First-principles data

Q: What does r²SCAN+rVV10 give for a lone Ga ad-atom directly on InAs(110), with no layer in between?
A: The minimum adatom–As distance at the TS of the lowest-barrier hop is 2.72 angstrom, the height above the topmost atom of the clean surface at the saddle point of the lowest-barrier hop is 1.23 angstrom, the Bader partial charge at the lowest-barrier hop's transition state is 0.31 e and the adatom local spin magnetic moment, magnitude, by Hirshfeld analysis at the saddle of the minimum-barrier hop is 0.37 Bohr magnetons.